C2H2 + O → CHC + OH reaction with all species adsorbed on Mo(321) | r2SCAN+rVV10//rev-vdW-DF2 (remark: the same calculation in rev-vdW-DF2 missed its lab check) | ETS − EIS, with the reactants adsorbed separately as the initial state: 1.50 eV
zinc-blende AlAs, point defect Sb_As, neutral | DFT (PBEsol) | shortest Sb–Al distance around Sb (×4): 2.60 Å | longitudinal force constant ΦL(Sb–Al) for the 4 Al atoms nearest to Sb: 6.3 eV/Å²
neutral Ni atom interacting with a neutral Hf atom in vacuum, lowest electronic state found, spin-unrestricted | scalar-relativistic r2SCAN | net unpaired electron count at an internuclear distance of 1.6 Å: 2 | net unpaired electron count at an internuclear distance of 1.8 Å: 2
gas-phase reaction e + Zr(NH2)3 → NH2⁺ + Zr(NH2)2 + 2e | CCSD(T)//ωB97X-D3(BJ) (remark: not checked against measurements; a ground state's spin is unsure) | thermochemical reaction threshold ΔE(0 K): 15.65 eV
the reaction CHNH* → CH* + NH* on Si-terminated ZrSi2(021) (axes c < a < b) | harmonic transition-state theory on rev-vdW-DF2 (remark: this method missed its lab check on barriers) | log10 k_fwd (s⁻¹) at 200 °C: 5.4 | log10 k_fwd (s⁻¹) at 300 °C: 6.7 | log10 k_fwd (s⁻¹) at 400 °C: 7.6 | log10 of the reverse rate coefficient in s⁻¹ per surface site at 300 °C, for unit coverages of the reacting species: -4.9
H atom transfer from adsorbed TiHI3 to the Al-terminated Al3Ti(110) surface, leaving TiI3* | rev-vdW-DF2 (remark: the saddle has no imaginary mode on a rigid slab) | Ti–H distance in the transition state, breaking bond: 2.87 Å | total net Bader charge of the adsorbed species in the TS geometry: -1.50 e | E_ZPE(TS) − E_ZPE(IS): -0.05 eV
gaseous MoOCl2, name: dichlorooxomolybdenum | ωB97X-D3(BJ) | Hirshfeld charge q(Mo): 0.73 e | Hirshfeld charge q(O): -0.29 e | Hirshfeld charge per Cl atom: -0.22 e | spin population (Hirshfeld) of the molybdenum atom: 1.85 | spin population (Hirshfeld) of the oxygen atom: -0.06 | per-atom Cl Hirshfeld spin population: 0.10
amorphous InGaZnO_x (In/Ga/Zn molar ratio 1/3/6), O atom (bonded to 1 Ga and 3 Zn; 3.04 Å from the defect) at an O vacancy holding one H (charge -1; as H on metal; the missing O was bonded to 2 Ga and 2 Zn; nearest metals Ga at 1.8 Å, Ga at 2.2 Å, Zn at 2.4 Å, Zn at 2.6 Å and Zn at 2.9 Å) | LAK on r2SCAN geometries (remark: such values missed their lab check; a learned potential made the glass; metals trap two of the electrons, and in HSE06 such forms are almost never as stable as charge +1) | C_Q(¹⁷O): -2.36 MHz
adlayer of tmeda on Co/Si-terminated CoSi(100), 1.56 nm² cell, tmeda: tetramethylethylenediamine | r2SCAN+rVV10//rev-vdW-DF2 (remark: not checked against measurements; the slab's lower magnetic state isn't used) | mean adsorption energy per adsorbate at 0.6 per nm² (negative values mean binding): -2.31 eV | mean adsorption energy per adsorbate at 1.3 per nm² (negative values mean binding): -1.92 eV | mean adsorption energy per adsorbate at 2.6 per nm² (negative values mean binding): -1.62 eV
amorphous phase of InGaZnO4 (270 K/ps quench), Zn atom (with a share of the trapped electrons; neighbours O at 1.91 and 1.93 Å; nearest metal In at 2.61 Å; 1.48 Å from the defect) at an O vacancy holding one H (charge -1; as H on metal; the missing O was bonded to 2 In and 1 Ga; nearest metals Zn at 1.5 Å, In at 1.9 Å, Zn at 2.1 Å, Zn at 2.6 Å and Ga at 3.0 Å) | HSE06 on r2SCAN geometries (remark: such values missed their lab check; a learned potential made the glass; metals trap two of the electrons, and in HSE06 such forms are almost never as stable as charge +1; includes a lasting rearrangement of the glass) | zinc-67 quadrupolar coupling C_Q: 44.3 MHz | EFG asymmetry parameter η: 0.27
clean W(110) surface, reaction [C2H3O2]* + Mo(PhEt)2 → [C2H3O2]Mo(PhEt)* + PhEt (Mo(PhEt)2 = bis(ethylbenzene)molybdenum) at a full inhibitor layer of acetic acid (bound by AcOH → C2H3O2* + ½ H2; 7.4 per nm²), less one molecule per cell,, 1.48 nm² cell, gas at 10 Pa | transition-state theory on rev-vdW-DF2//r2SCAN+rVV10 (remark: not checked against measurements; from a constrained structure, not a true saddle; the top may be a constrained point on the way into the layer; the true top may be higher; with estimated vibrations) | log10 of the net turnover frequency in s⁻¹ at 150 °C, neglecting competing reactions: -36.2 | log10 of the net turnover frequency in s⁻¹ at 250 °C, neglecting competing reactions: -29.8 | log10 of the net turnover frequency in s⁻¹ at 350 °C, neglecting competing reactions: -25.5
a-TiO2 (4.1 OH/nm²), reaction O-H* + MoCl5 → O-MoCl4* + HCl at a full inhibitor layer of acetylacetone (enol) (bound by Hacac + OH* → C5H7O2* + H2O; 2.0 per nm²), 1.46 nm² cell, gas at 10 Pa | transition-state theory on r2SCAN+rVV10 (remark: not checked against measurements; one patch of a glass that a learned potential made; with estimated vibrations) | log10 of the net turnover frequency in s⁻¹ at 250 °C, neglecting competing reactions: 3.2 | log10 of the net turnover frequency in s⁻¹ at 400 °C, neglecting competing reactions: 2.3 | log10 of the net turnover frequency in s⁻¹ at 550 °C, neglecting competing reactions: 1.7
gas-phase dissociative electron attachment e⁻ + HfCp(OH)2 → HfCp(OH)⁻ + OH | PBE0-D3(BJ)//ωB97X-D3(BJ) (remark: not checked against measurements) | thermochemical reaction threshold ΔE(0 K): 5.18 eV
[Al(C2H3O3)(H2O)4]²⁺(aq), octahedral, singlet, ligand bound by 1 alcohol OH and 1 carboxyl O, protonated at coordinated alcohol O; ligand, in any protonation state: glycolate | ωB97M-V/SMD//B3LYP-D4 with 12 explicit outer waters | sum of IAO charges on the outer-shell water molecules: 0.76 e
gaseous SeO, name: selenium monoxide | ωB97M-V//ωB97X-D3(BJ) (remark: the singlet is spin-contaminated, so the true gap is probably about twice this) | Eel(S = 0) − Eel(S = 1): 0.32 eV
gas-phase dissociative electron attachment e⁻ + La(tBu)Cl2 → LaCl2⁻ + tBu | PBE0-D3(BJ)//ωB97X-D3(BJ) (remark: not checked against measurements) | thermochemical reaction threshold ΔE(0 K): 1.27 eV